DFT results

YNi2In (space group P6_3/mmc) / PBEsol+DMFT / largest lasting moment of a d shell in the paramagnet: 0.050 μB / largest instantaneous moment of a d shell: 0.983 μB / mass enhancement of the quasiparticles: 1.208
MnFeCoNi (space group R3m), (0001) plane strained biaxially by +1.5% / PBEsol+DMFT / largest lasting moment of a d shell in the paramagnet: 1.592 μB / largest instantaneous moment of a d shell: 2.446 μB / mass enhancement of the quasiparticles: 2.641